First-principles data

| crystal | space group | theory | formation energy [eV/atom] |
|---|---|---|---|
| Pr3Si2S8Br | C2/c | DFT (r2SCAN) | -1.74 |
| Ag16Cu8RhP7Se32 | No. 1 | DFT (r2SCAN) | -0.17 |
| CaMg2Au | No. 63 | DFT (r2SCAN) | -0.53 |
| TmBi2O4I | No. 123 | DFT (r2SCAN) | -2.11 |
| Ba4MgAg3 | No. 25 | DFT (r2SCAN) | -0.18 |
| PmS2 | No. 14 | DFT (r2SCAN) | -2.04 |
| Cs2Li3GaO4 | No. 72 | DFT (r2SCAN) | -1.91 |
| Sc16Mo7TeO48 | No. 69 | r2SCANh | -3.02 |